Simulation summary

## Ba2CaF6 in P-62m
r2SCAN results
net moment: 0.00 μB/atom

## Ag2SiP2 in Ibam
r2SCAN+rVV10 results
net moment: 0.00 μB/atom

## Na2TiTeO6 in R3
HSE06 results
net moment: 0.00 μB/atom

## NbNBr2 in P4bm
r2SCAN+rVV10 results
net moment: 0.00 μB/atom

## La3Tl5 in Cmcm
r2SCAN+rVV10 results
net moment: 0.00 μB/atom

## beta-Si3N4 in P63/m
r2SCAN+rVV10 results
net moment: 0.00 μB/atom

## HfN2 in I4/mcm
r2SCAN results
net moment: 0.00 μB/atom

## LuBr3 in P63/mmc
HSE06+D3 results
net moment: 0.00 μB/atom

## Li11Ge2Si2 in C2/m
r2SCAN results
net moment: 0.00 μB/atom

## defect chalcopyrite ZnAl2Te4
r2SCAN+rVV10 results
net moment: 0.00 μB/atom

## CaInBr3 in Cmcm
r2SCAN results
net moment: 0.00 μB/atom

## Pb2SnF6 in P2/c
r2SCAN+rVV10 results
net moment: 0.00 μB/atom

## ordered SnTe0.5Se1.5 in C2/m
r2SCAN+rVV10 results
net moment: 0.00 μB/atom

## Cd(OH)Br in P3m1
r2SCAN+rVV10 results
net moment: 0.00 μB/atom

## CaPbS2 in R-3m
r2SCAN+rVV10 results
net moment: 0.00 μB/atom

## Mg6GaAl2 in P-62m
r2SCAN results
net moment: 0.00 μB/atom